Q: What does DFT (r2SCAN) give for O_i defect in amorphous In-Ga-Zn oxide, cation ratio In:Ga:Zn = 4:1:1 (at a site where it rests at charge 0 as a peroxide ion, with O bonded to In at 2.12 Å, Ga at 2.18 Å, and O bonded to Zn at 1.97 Å, In at 2.12 Å) (remark: a learned potential made the glass; not checked against measurements, and a related check on crystals missed; a single hole may be bound too weakly; one site in one model; includes a lasting rearrangement of the glass; a lower form of another sort isn't counted)?
A: The acceptor level (-/0) below E_c is 0.78 eV, the double acceptor level (2-/-) below E_c is 1.13 eV, the acceptor level (-/0) above E_v is 0.38 eV and the double acceptor level (2-/-) above E_v is 0.03 eV.

Task: estimate the DFT (r2SCAN) result for an O atom (bonded to 3 In; to 3 In and 1 Zn without the defect; 2.70 Å from the defect) at an O vacancy (charge +2; the missing O was bonded to 2 In and 1 Zn; nearest metals Zn at 2.0 Å, In at 2.4 Å, In at 2.6 Å, In at 3.1 Å and Zn at 3.1 Å) in In-Ga-Zn oxide (amorphous, 4:2:3 metal atomic ratio) (remark: not checked against measurements; a learned potential made the glass; without the cell's charged background, about 0.2 eV higher per unit of positive charge; with the core hole its sign may differ).
Answer: O 1s XPS binding energy shift (initial-state approximation) referenced to the mean of all O sites in the defect-free film 0.23 eV and initial-state oxygen 1s core-electron binding energy minus that of the same atom without the defect 0.40 eV

Q: What does DFT (r2SCAN) give for N on O's site in amorphous In-Ga-Zn oxide (In:Ga:Zn = 3:1:1) (charge 0, with N bonded to Ga at 1.91 Å, Ga at 1.95 Å, In at 2.24 Å) (remark: a learned potential made the glass)?
A: The Bader charge on that N atom is -1.13 e.

Task: estimate the optB88-vdW//rev-vdW-DF2 result for HfCl3 on the Hf/N-terminated (100) surface of HfN (remark: the same calculation in rev-vdW-DF2 missed its lab check on binding energies).
Answer: Gibbs adsorption energy within the harmonic approximation at 200 °C and 10 Pa -2.72 eV, Gibbs adsorption energy within the harmonic approximation at 300 °C and 10 Pa -2.43 eV and Gibbs adsorption energy within the harmonic approximation at 400 °C and 10 Pa -2.14 eV

Task: estimate the DFT (r2SCAN) result for an In atom (bonded to 6 O at 2.10 to 2.52 Å) in amorphous In2O3 (no defects, quench #1) (remark: such values missed their lab check, which had only other elements; a learned potential made the glass).
Answer: ¹¹⁵In NMR quadrupolar coupling parameter C_Q 271 MHz and EFG asymmetry parameter η 0.16

Task: estimate the HSE06-D3(BJ)//r2SCAN+rVV10 result for the reaction H* + H* → H2(g) (recombinative desorption) at neighbouring atoms of two dimers in one row (Ge-H and Ge-H) on otherwise adsorbate-free Ge(001)-2×1 at +1.5% in-plane strain (2.64 nm² slab cell) (remark: r2SCAN+rVV10 missed its lab check on barriers).
Answer: activation energy barrier (E_a) 1.66 eV and activation energy of the reverse reaction starting from the adsorbed products 0.77 eV

Q: What does HSE06 ΔSCF on r2SCAN+rVV10 geometries give for a surface Hf atom (bonded to 6 O, and to Cl of the adsorbate; 3.2 Å below the adsorbate-free surface's top heavy atom) beside intact adsorbed MoOCl4 on amorphous HfO2 surface at a coverage of 6.7 OH per nm² (coverage 0.84 × 10¹⁴ cm⁻²) (remark: its lab check passed, but had no case like this; one small patch, and a learned potential made the glass; its calibration, in a metal, may not carry over; at best metastable, as a reacted form is lower; a bond of the surface opens; less sure for a transition metal in a compound)?
A: The Hf 4f7/2 binding energy (referenced to the vacuum level of the adsorbate-free surface, calibrated to one measured line) is 21.12 eV.

Task: estimate the DFT (r2SCAN) result for interstitial Li in zinc-blende GeSi (F-43m).
Answer: Q_Bader(Li), q = +1 0.86 e

Q: What does r2SCAN+rVV10//rev-vdW-DF2 give for the reaction Al(Me-amd)(CH3)* → Al(Me-amd)* + CH3* on Al/Ir-terminated IrAl(110) (Me-amd: N,N'-dimethylacetamidinate) (remark: the same calculation in rev-vdW-DF2 missed its lab check)?
A: The forward barrier E_a,fwd, referenced to the adsorbed reactant is 0.38 eV.

Task: estimate the r2SCAN+rVV10 result for the polar Pca2₁ phase of Hf0.5Zr0.5O2 with 6.25 cat.% Y and compensating vacancies on 1.56% of O sites ((111) film, +1% biaxial strain, Hf15Zr15Y2O63 SQS cell, homogeneous polarization switching via Pbcm with O crossing the cation planes) (remark: not checked against measurements).
Answer: barrier height for polarization switching 154.1 meV per formula unit, end-point energy difference of the switching path (final minus initial) at fixed dopant arrangement 0.6 meV per formula unit, P_s = ΔP/2 along the c axis 67.8 μC cm⁻² and out-of-plane spontaneous polarisation 39.0 μC cm⁻²

Task: estimate the r2SCAN+rVV10 result for AlCl3/c-TaN(100), clean surface, distorted (molecular adsorption, coverage 0.65 nm⁻²) (remark: this method missed its lab check; the thin slab distorts; counts from the monomer, though the vapour can be largely dimers; the surface is metastable, as it has a lower form).
Answer: adsorption energy (negative if bound) -3.39 eV

Task: estimate the DFT (r2SCAN) result for an In atom (neighbours O at 2.02, 2.05, 2.09 and 2.13 Å; nearest metal In at 3.22 Å; 2.42 Å from the defect) at an O vacancy (charge +2; the missing O was bonded to 3 In; nearest metals In at 2.2 Å, In at 2.4 Å, In at 2.6 Å, In at 3.2 Å and Zn at 3.3 Å) in amorphous indium-zinc oxide (2:1 In:Zn) (remark: such values missed their lab check, which had only other elements; a learned potential made the glass; the sign means little, as η is near 1).
Answer: ¹¹⁵In NMR quadrupolar coupling parameter C_Q 203 MHz and EFG asymmetry parameter η 0.98

Task: estimate the r2SCAN+rVV10 + harmonic transition-state theory on rescaled rev-vdW-DF2 geometries and vibrations result for outward hopping of atomic N at the Ru(10-10) facet (1.4 N atoms/nm², from the most stable subsurface site within 2.15 Å of the surface to the most stable surface site) (remark: almost no barrier, so only a formal rate).
Answer: common logarithm of the first-order rate constant (s⁻¹) at 200 °C 12.8, common logarithm of the first-order rate constant (s⁻¹) at 300 °C 12.8 and common logarithm of the first-order rate constant (s⁻¹) at 400 °C 12.8

Q: What does r2SCAN+rVV10 give for an F atom (bonded to Si of the surface) of reacted WF6 (split into CH3F5W (with CH3 from the slab, with no bond to the surface) and F (on Si)) on α-cristobalite SiO2(101) with 4.9 Si-CH3 per nm² (coverage 0.61 per nm²) (remark: other products may be lower)?
A: The d(F–Si_surf) is 1.60 angstrom and the vertical position with respect to the top non-H surface atom prior to adsorption is -0.9 angstrom.

Q: What does RPBE//r2SCAN+rVV10 give for the reaction NiBr* + Cl* → Ni vacancy + NiClBr(g) at a top Ni atom (originally bonded to 5 Cl) on (10-14)-oriented NiCl2 surface (lateral cell area of 1.44 nm²) (remark: not checked against measurements)?
A: The desorption energy of the etching product is 1.31 eV.

Q: What does r2SCAN+rVV10//rev-vdW-DF2 give for the reaction CH3CCH3* → CH3CCH2* + H* on Si-terminated NiSi2(111) (remark: the same calculation in rev-vdW-DF2 missed its lab check)?
A: The forward barrier E_a,fwd, referenced to the adsorbed reactant is 0.40 eV.

Task: estimate the DFT (r2SCAN) result for an O atom (bonded to 2 In and 2 Zn at 2.02 to 2.25 Å) in In-Ga-Zn oxide (amorphous, 5:1:6 metal atomic ratio) (no defects, quench #1) (remark: such values missed their lab check; a learned potential made the glass).
Answer: ¹⁷O quadrupolar coupling constant C_Q -2.23 MHz and EFG asymmetry parameter η 0.81

Task: estimate the LAK on r2SCAN geometries result for an O vacancy (charge +1; the missing O was bonded to 3 Ga; nearest metals Ga at 1.7 Å, Ga at 1.9 Å, Ga at 2.6 Å, Ga at 3.4 Å and Zn at 3.4 Å) in amorphous In-Ga-Zn oxide (In:Ga:Zn = 1:2:1) (remark: not checked against measurements; a learned potential made the glass; this form is never the stable one in HSE06).
Answer: standard deviation σ of the entire In, Ga and H hyperfine pattern in ESR 60.7 mT, rms EPR linewidth ΔB_rms (whole pattern, In, Ga and H hyperfine structure, top-contributing nucleus left out) 39.6 mT and unpaired-spin participation ratio relative to the cell size (about 170 atoms) 0.049

Q: What does DFT (r2SCAN) give for the polar Pca2₁ phase of Hf0.25Zr0.75O2 with 3.12 cat.% Sr and compensating vacancies on 1.56% of O sites (zero pressure, one Zr24Hf7SrO63 SQS)?
A: The tr(ε^S)/3 (static, relative) is 25.1, the static dielectric tensor component ε_11 at fixed strain, with 1 along the long axis a is 21.5, the clamped static relative permittivity along b is 26.5 and the static dielectric constant parallel to the polarization axis c at constant strain is 27.1.

Task: estimate the r2SCAN+rVV10 result for the reaction SiH2* → SiH* + H* (decomposition of an adsorbed fragment; the group's H moves to a surface Si atom that is two bonds from its site) bridging the two atoms of one dimer (Si and Si) on otherwise clean Si(001)-2×1 with one C atom in the nearest top site of the same kind that isn't bonded to the site (2.36 nm² slab cell) (remark: the path was followed in a higher electronic state).
Answer: ZPE correction to the reaction energy -0.02 eV

Q: What does a collision-limit estimate on ωB97M(2)//PBE0-D3(BJ) give for the gas-phase reaction LaBr → La + Br (remark: not checked against measurements; a ground state's spin is unsure; spin-orbit coupling is treated only roughly)?
A: The log10 k_∞ (s⁻¹), upper bound, 200 °C is -33.3, the log10 k_∞ (s⁻¹), upper bound, 300 °C is -25.0 and the log10 k_∞ (s⁻¹), upper bound, 400 °C is -19.1.

Task: estimate the optB88-vdW//rev-vdW-DF2 result for SiFCH3(ads) → SiCH3(ads) + F(ads) on Si-terminated PtSi(011) (axes b < a < c) (remark: not checked against measurements).
Answer: ΔE_r (each adsorbed species calculated separately) -0.44 eV

Task: estimate the PBEsol + a Boltzmann size-effect model result for YIr2Si2 (I4/mmm) (averaged over orientations, single crystal with fully diffuse surfaces) (remark: not checked against measurements; its bulk resistivity comes from a calculation that missed its lab check).
Answer: ρ(295 K) of a square wire, w = h = 5 nm 56.0 μΩ-cm, ρ(295 K) of a square wire, w = h = 10 nm 37.9 μΩ-cm, ρ(295 K) of a square wire, w = h = 20 nm 28.6 μΩ-cm and ρ(295 K) of a square wire, w = h = 50 nm 23.1 μΩ-cm

Q: What does r2SCAN+rVV10//rev-vdW-DF2 give for CH3N(CH)CH2CN(CH3)CH3 adsorbed on Ni(111) (remark: the same calculation in rev-vdW-DF2 missed its lab check)?
A: The E_f [CH4(g)/NH3(g)/H2(g) reference] is 6.47 eV.

Q: What does r2SCAN on r2SCAN+rVV10 geometries give for Ti in place of Zr at the 180° domain wall on (010) in polar orthorhombic (Pca21) ZrO2 (with the tetragonal pattern reversed and the polar layers in register, which is locally Pbca, charge 0, defect at (0, 0, 0) of the non-polar parent's cell, one defect per 54 Å² of wall, wall moving with oxygen crossing the cation plane) (remark: not checked against measurements)?
A: The E_a for the wall step through the defect, easier direction is 0.603 eV, the energy barrier for the domain wall to step through the defect in the harder direction is 0.615 eV, the overall barrier to wall passage through the defect, lower-barrier direction is 0.750 eV, the largest overall uphill energy for the domain wall to get past the defect, harder of the two directions is 0.750 eV and the energy barrier for moving the defect-free domain wall over the same wall area is 0.688 eV.

Q: What does r2SCAN-D4//ωB97X-D3(BJ) give for the gas-phase dissociation AlBr3(SMe2) → AlBr3 + Me2S (remark: not checked against measurements)?
A: The bond dissociation energy (BDE) at 0 K is 1.28 eV.

Q: What does r2SCAN + Kubo-Greenwood on PBEsol geometries give for a-Al3V (melt-quench model, fixed atomic positions) (remark: this method missed its lab check on glasses; a learned potential made the glass)?
A: The residual dc resistivity is 172 μΩ-cm.

Task: estimate the r2SCAN ΔSCF result for an O atom (neighbours Zn at 1.93 Å (which has 4 O), Zn at 1.94 Å (4 O), Zn at 1.94 Å (4 O), In at 2.16 Å (6 O)) in In-Ga-Zn oxide (amorphous, 1:1:4 metal atomic ratio) (no defects, quench #2) (remark: not checked against measurements; a learned potential made the glass).
Answer: O 1s core-level shift (CLS) from the mean O binding energy in the pristine film -0.05 eV

Task: estimate the rev-vdW-DF2 result for CH3CH2CH3 adsorbed on the Si-terminated TiSi(210) surface (b < c < a) (remark: this method missed its lab check).
Answer: adsorption energy E_ads (negative = bound) -0.44 eV and E_f (vs. CH4(g), H2(g)) 0.90 eV

Task: estimate the r2SCAN+rVV10//rev-vdW-DF2 result for F* on Mo(111) (remark: the same calculation in rev-vdW-DF2 missed its lab check on binding energies).
Answer: Gibbs adsorption energy within the harmonic approximation at 200 °C and 10 Pa -4.25 eV, Gibbs adsorption energy within the harmonic approximation at 300 °C and 10 Pa -4.05 eV and Gibbs adsorption energy within the harmonic approximation at 400 °C and 10 Pa -3.85 eV

Task: estimate the LAK on r2SCAN geometries result for an O atom (bonded to 2 In and 1 Ga at 1.80 to 2.19 Å) in amorphous In-Ga-Zn oxide (In:Ga:Zn = 3:1:2) (defect-free, quenched sample 3) (remark: such values missed their lab check; a learned potential made the glass; the sign means little, as η is near 1).
Answer: ¹⁷O quadrupolar coupling constant C_Q 4.84 MHz

Q: What does r2SCAN with spin–orbit coupling give for T′-La2PdO4 (#139) (at the r2SCAN equilibrium geometry) (remark: it has a gap, or nearly one, in some functional, so may be no metal)?
A: The a-axis ρ₀λ figure of merit in the constant-mean-free-path approximation is 32.7 ×10⁻¹⁶ Ω m², the ρ₀λ product along c (constant mean free path approximation) is 17900 ×10⁻¹⁶ Ω m² and the ρ_0λ from the directionally averaged conductivity in the constant-mean-free-path approximation is 49.1 ×10⁻¹⁶ Ω m².